DFT (PBE) gives t-tellurium(0001) surface (15.9 Å film) (remark: doubtful: it includes the strain energy of another functional's geometry) a surface energy σ of 0.41 J/m^2.
r²SCAN+rVV10 predicts that Hf replacing Ta (Hf_Ta) in C15 TaV₂ in Fd-3m (1 in 8) (remark: doubtful) has an electronic density of states near the Fermi level (within about 0.4 eV) of 1.118 states/eV per atom.
DFT (r2SCAN) gives monoclinic Al₃Ga₃P₂As₃Sb in Cm an electron effective mass m* of 0.21 m0.
r²SCAN+D3(BJ) gives a sheet of monoclinic ordered Sn₀.₅Ge₀.₅Bi₂Se₄ in Cm (1 layer) (remark: doubtful: the k-points may have missed a band edge, or a crossing of bands) an electron affinity χ of 5.73 eV.
r²SCAN+D3(BJ)-ATM gives a neutral Zn vacancy in Mg2CdZnO4 in Pmm2 (32-atom cell) (remark: doubtful: the moment doesn't fit the electron count, so bands are partly filled on this k-mesh) a net spin magnetic moment per cell of 1.847 Bohr magnetons and a highest spin magnetic moment among all atomic sites of 0.202 Bohr magnetons.
DFT (PBE) predicts that Ti replacing Fe (Ti_Fe) in rhombohedral ScBi₂FeO₆ in R3 (1 in 4) has a net spin magnetic moment per cell of 14 Bohr magnetons and a highest spin magnetic moment among all atomic sites of 3.844 Bohr magnetons.
DFT (PBE) gives hexagonal Nb₃CN₂(11-20) surface in P-6m2 (6.0 Å film) an electronic density of states near the Fermi level (within about 0.2 eV) of 0.613 states/eV per atom.
PET-MAD-S 1.6 (machine-learned potential) gives MnP-type molybdenum monoarsenide(110) surface (8.9 Å film) a surface energy σ of 1.98 J/m^2.
DFT (PBEsol) predicts that the (11-20) surface of MnFeNi in P3m1 (3.6 Å film) (remark: doubtful) has an electronic density of states near the Fermi level (within about 0.2 eV) of 1.812 states/eV per atom.
PET-OMat-S (machine-learned potential) gives Mg replacing In (Mg_In) in CuPt-ordered In₀.₅Al₀.₅P (1 in 7) a substitution energy E_sub of -0.09 eV.
PBE+D3(BJ) predicts that a sheet of tetragonal CuSnO₂ in P4mm (3 layers) (remark: doubtful) has an energy of cleavage of 0.39 J/m^2.
DFT (PBE) gives orthorhombic PtPdSi₂(100) surface in Pmn2₁ (5.3 Å film) an electronic density of states near the Fermi level (within about 0.2 eV) of 0.435 states/eV per atom.